DFT results

At the r2SCAN level, GaBr2O4(ClO2) (P21/m) shows a magnetic moment of 0.00 μB/atom.

At the r2SCAN+rVV10 level, AuClCs2 (P4/mmm, No. 123) shows a magnetic moment of 0.00 μB/atom.